Computed values

orthorhombic Fe3Co4NiB4 (Cmm2, no. 35), neutral nickel-on-iron antisite defect (next to 4 B, 8 Co, 2 Fe and 1 Ni), 36-atom cell; HSE06; density of states within about 0.4 eV of the Fermi level 0.233 states/eV per atom; spin polarisation near the Fermi level -11.18 %; net spin moment of the cell 39.62 μB; largest spin moment on one atom 3.002 μB
InAsO4 (I41/amd), (100) surface, 10.3 Å film; HSEsol; calculated band gap 3.55 eV